TiRh2 (Cmmm), +0.5% biaxial strain in the (001) plane by r2SCAN => d_max from Rh to its first coordination shell 2.845 Å, perpendicular strain ε_⊥ along the (001) normal -0.517 %
Ta3Rh5 (Cmmm), -1.6% biaxial strain in the (001) plane by r2SCAN => d_max from Rh to its first coordination shell 2.862 Å, perpendicular strain ε_⊥ along the (001) normal 2.166 %